Computed values

r2SCAN+rVV10 gives WMoTeSeS2 (space group P3m1, #156) a calculated E_gap of 0.0 eV.
DFT (r2SCAN) predicts that La3Tc2O10 (space group C2/m, #12) has a calculated E_gap of 0.5 eV.
hybrid DFT (HSE06) predicts that C11H21AlO6 (space group P-1) has a calculated E_gap of 5.1 eV.
DFT (r2SCAN) predicts that BaRuRhAs2 (space group I-4m2, #119) has a calculated E_gap of 0.0 eV.